Simulation summary

- VS3 in P2_1/m: r2SCAN+rVV10 shifted to the HSE06 gap calculated energy difference ΔE (absorption onset minus band gap) 0.50 eV, direct absorption edge (α = 10 μm⁻¹) 2.78 eV, direct contribution to the absorption coefficient at 589 nm 3.5 per μm, ideal solar cell efficiency for a 0.5 μm thick absorber with direct absorption only 16.1 %
- Y2NiZn in Amm2: r2SCAN Im ε_inter at ħω = 3 eV 7.8, Im ε_inter at ħω = 5 eV 4.1
- Cs2Ce2PuSe6 in C2/m: r2SCAN+rVV10 net magnetization 0.00 μ_B/atom
- La2Pd4InGa3 in P-4m2: r2SCAN Im ε_inter at ħω = 0.5 eV 87, Im ε_inter at ħω = 0.75 eV 56, Im ε_inter at ħω = 1 eV 39, Im ε_inter at ħω = 1.25 eV 23, Im ε_inter at ħω = 1.5 eV 17, Im ε_inter at ħω = 2 eV 12
- MnV3O8 in Cm: r2SCAN+U elastic constant C44 46.9 GPa, elastic constant C55 48.8 GPa, elastic constant C66 56.6 GPa, elastic constant C15 0.0 GPa, elastic constant C25 -3.4 GPa, elastic constant C35 13.1 GPa
- C6H6N4S4 in C2/c: r2SCAN+rVV10 elastic constant C11 27.5 GPa, elastic constant C12 7.8 GPa, elastic constant C13 6.3 GPa, elastic constant C22 16.5 GPa, elastic constant C23 8.8 GPa, elastic constant C33 21.8 GPa
- HBO2 in P21/c: HSE06 calculated band gap 8.53 eV
- KTl2VO4 in Pmn21: HSE06 calculated band gap 2.69 eV